First-principles data

crystal & space group & functional & atomic volume [Å^3/atom] \\
\hline
cubic ordered GaAs$_{0.75}$P$_{0.25}$ & P$\bar{4}$3m & r2SCAN+rVV10 & 22 \\
orthorhombic Bi2 La1 Te1 & Cmcm & r2SCAN+rVV10 & 34 \\